Computed values

PdAu₄Ag₄ in I4/mmm, Li-for-Ag substitution, sublattice concentration 1/12 by r²SCAN+SOC → density of states N(E) averaged over approximately EF ± 0.4 eV 0.233 states/eV per atom
Pd₃Te₃Se in Cm by r2SCAN → density of states N(E) averaged over approximately EF ± 0.4 eV 0.494 states/eV per atom, modulus of rigidity (Hill average) 24.41 GPa, polycrystalline Young's modulus (Hill) 66.00 GPa, alloy formation enthalpy from the C2/m parent compounds Pd₃Te₄ and Pd₃Se₄ 9.102 meV per atom, Voigt-Reuss-Hill Poisson ratio ν_VRH 0.352, vL (polycrystal) 3.614 km/s
ZrCoSi in P2₁/m by r2SCAN → density of states N(E) averaged over approximately EF ± 0.4 eV 0.646 states/eV per atom
BaPtGe3 in I4mm, Ga substituting for Ge (5-fold site), 1 in 15 by PBEsol → density of states N(E) averaged over approximately EF ± 0.4 eV 0.336 states/eV per atom
Ta3Nb5 in P4/mmm by HSE06 → density of states N(E) averaged over approximately EF ± 0.4 eV 1.177 states/eV per atom
NbNiCuAl in F-43m by r2SCAN → density of states N(E) averaged over approximately EF ± 0.4 eV 0.509 states/eV per atom
In₅NAs₃Sb in R3m, Se-for-Sb substitution, sublattice concentration 1/4 by PBEsol → density of states N(E) averaged over approximately EF ± 0.4 eV 0.103 states/eV per atom
Sc₄InGeC₂ in P6̄m2 by HSE06 → density of states N(E) averaged over approximately EF ± 0.4 eV 0.246 states/eV per atom
Ta2Zn3Al3 in Pmmm, Ag substituting for Zn (next to 4 Al, 4 Ta and 4 Zn), 1 in 12 by HISS → density of states N(E) averaged over approximately EF ± 0.4 eV 0.213 states/eV per atom
Ti4BN2 in Cmcm, S substituting for B, 1 in 6 by r2SCAN → density of states N(E) averaged over approximately EF ± 0.4 eV 0.407 states/eV per atom
Ir3Ge in I4/mcm, neutral Ir vacancy (13-fold site), 32-atom cell by PBEsol → density of states N(E) averaged over approximately EF ± 0.4 eV 0.715 states/eV per atom
TiRh₃In₂ in P4/mmm, Ta-for-Ti substitution, sublattice concentration 1/4 by r2SCAN → density of states N(E) averaged over approximately EF ± 0.4 eV 0.544 states/eV per atom